* Fe4GeO8 [C2/m]: r²SCAN+U minimum Ge–O interatomic distance 1.84 Å, minimum Fe–O interatomic distance 1.85 Å
* NiMn3Sn2(PO4)6 [P1]: r²SCAN+U minimum P–O interatomic distance 1.48 Å, minimum Mn–O interatomic distance 1.87 Å, minimum Ni–O interatomic distance 1.95 Å, minimum Sn–O interatomic distance 2.05 Å
* Y4Sc2C3S3 [C2/c]: DFT (r2SCAN) minimum Sc–C interatomic distance 2.35 Å, minimum Y–C interatomic distance 2.48 Å, minimum Sc–S interatomic distance 2.77 Å
* Sr2Pd3Ga2 [C2/m]: DFT (r2SCAN) minimum Pd–Ga interatomic distance 2.50 Å, minimum Sr–Ga interatomic distance 3.17 Å
* K2ZrIrO6 [Fm-3m]: DFT (r2SCAN) minimum Ir–O interatomic distance 1.92 Å, minimum Zr–O interatomic distance 2.09 Å, minimum K–O interatomic distance 2.84 Å
* Nd2(CO3)3 [I213]: DFT (r2SCAN) minimum C–O interatomic distance 1.28 Å, minimum Nd–O interatomic distance 2.46 Å
* TbTmGeCl2 [P3m1]: r²SCAN+rVV10 minimum Tm–Cl interatomic distance 2.78 Å, minimum Tm–Ge interatomic distance 2.80 Å, minimum Tb–Cl interatomic distance 2.81 Å
* Sc2NiSi2 [C2/m]: DFT (r2SCAN) minimum Ni–Si interatomic distance 2.29 Å, minimum Sc–Si interatomic distance 2.73 Å